| formula | space group | theory | formation energy [eV atom⁻¹] |
|---|---|---|---|
| Sr2Er2Cr4O11 | Cmmm, No. 65 | PBE+U | -2.88 |
| monoclinic lanthanum orthotantalate | - | MACE-MPA-0 (machine-learned potential) | -3.44 |
| MnCuPt6 | I4/mmm | DFT-PBEsol | -0.20 |
| Au2InGaTe4 | I-42m | DFT-PBEsol | -0.17 |